Simulation summary

Ta(NtBu)(NEt2)3 adsorbed on fluorinated bixbyite In2O3(111), with 3.4 bridging F per nm², non-dissociative adsorption, θ = 0.56 nm⁻² / r²SCAN+rVV10 (remark: a bond of the surface opens) / shortest N-In bond length between adsorbate and surface: 2.31 Å / shortest Ta-F bond length between adsorbate and surface: 2.16 Å / largest change in Ta–N bond distance upon adsorption: 0.231 Å / largest change in C–N bond distance upon adsorption: 0.035 Å / largest change in C–H bond distance upon adsorption: -0.015 Å